Simulation summary

SbSI (space group P2_1/m), -1.5% [100] uniaxial strain, lateral dimensions fixed by rev-vdW-DF2 -> longitudinal stress in uniaxial tension (+) or compression (−) -0.550 GPa
Hf2ZrO6 (space group P-3m1) by PET-MAD-S 1.6 (machine-learned potential) -> V/N 10.8 Å³ per atom
Mg5ZnO6 (space group P31m), +1.5% shear strain between [11-20] and [0001] by DFT-PBE -> CBM effective mass 0.33 mₑ
rocksalt NaCl, [111] axis strained uniaxially by +3% by HSE06@PBE -> calculated electronic band gap 6.38 eV; vs expt.: unstrained NaCl (Fm-3m): band gap = 8.6 eV (298 K)
SnTe2 (space group P-3m1) by PBE+D3(BJ) -> density 6.823 g cm⁻³, mean nearest-neighbor separation 3.039 Å, cell length a 4.306 Å, length of lattice vector c 5.668 Å, average distance from the Sn site to its 6 nearest neighbors 3.039 Å
Al3P2As (space group P3m1) by DFT-PBEsol -> E_f -0.52 eV/atom
KLaSn2O6 (space group P4/mmm), +1.5% biaxial strain in the (001) plane, other dimensions held by DFT-PBE (remark: doubtful) -> direction-averaged hole mass mh (harmonic mean) 1.950 mₑ, strain-induced change in total energy 5.706 meV per atom
CdZnSeTe (space group P3m1), +2.25% biaxial strain in the (11-20) plane by DFT (LDA) -> CBM effective mass 0.06 mₑ
In3P2As (space group I-4m2) by DFT (LDA) -> Voigt–Reuss–Hill shear modulus 32.44 GPa, polycrystalline Young's modulus (Hill) 84.07 GPa, C11 119.5 GPa, C12 31.97 GPa, C13 54.52 GPa
MnFeNi2 (space group I-4m2), +3.6% biaxial strain parallel to (001), zero out-of-plane strain by DFT-PBE (remark: not the ground state) -> net magnetic moment μ 1.84 μ_B/atom
MgSnGe2O4 (space group I4mm) by rev-vdW-DF2 -> V/N 15.5 Å³ per atom
Bi2Te2Se, two-dimensional structure by DFT-PBEsol -> conduction band minimum below the vacuum level 4.59 eV